First-principles data

compound, space group, case, theory, mean atomic volume [Å³/atom]
titanium vanadium aluminum carbide (Ti₃V₃Al₂C₄), P-3m1, -, PBEsol, 11
magnesium tin oxide (MgSnO₂), P3m1, -, PBEsol, 15
MgZnO2, R-3m, -, SevenNet-l3i5 (machine-learned potential), 10
β-NaFeO2-type magnesium silicon nitride, -, +3% biaxial strain parallel to (010), PET-OMat-S (machine-learned potential), 11